Calculated properties

| Crystal | Space group | Functional | CBM effective mass [m_e] |
|---|---|---|---|
| half-Heusler DyPtSb | - | r2SCAN | 0.07 |
| C10H14 | P2_1/c, monoclinic | r²SCAN+rVV10 | 2.00 |
| Li2BaGeTe3S | Cm, monoclinic | r²SCAN+rVV10 | 0.36 |
| Sr2FeTaO6 | Fm-3m | r²SCAN+U | 2.60 |
| Na2Zn2Si2O7 | Ama2, orthorhombic | r2SCAN | 0.46 |
| H14SiC4N2F6 | P-1, triclinic | r²SCAN+rVV10 | 1.60 |
| K2TaCl6 | I4/mmm | r²SCAN+rVV10 | 1.60 |
| Mn2PtO6 | P321 | r²SCAN+U | 1.90 |
| Ga2(HPO3)3 | P6_3/m, hexagonal | r2SCAN | 0.86 |
| BaSrSnSe4 | Ama2, orthorhombic | r²SCAN+rVV10 | 0.58 |
| NaMg2InSe4 | I-42m, tetragonal | r²SCAN+rVV10 | 0.25 |
| Rb3Ho2SbTe6 | C2/m | r²SCAN+rVV10 | 1.30 |
| Ca(SeH)I | P6_3mc, hexagonal | r²SCAN+rVV10 | 0.73 |
| KCu(CO3)2 | R-3, rhombohedral | r2SCAN | 15.00 |
| K2Pd3Se4 | Fddd | r²SCAN+rVV10 | 0.75 |
| Hg3AsS4Cl | P6_3mc, hexagonal | r2SCAN | 0.38 |